Simulation summary

| Crystal | Symmetry | Theory | Remark | Energy of mixing ΔE_mix (reference states: In4Al2P3As3 and In4Al2P3Sb3, both in space group P3m1) [meV per atom] |
|---|---|---|---|---|
| In8Al4P6Sb5As | Cm | DFT-HSE06 | doubtful: it includes the strain energy of another functional's geometry | 6.028 |
| In8Al4P6SbAs5 | Cm | DFT-PBEsol | - | 4.522 |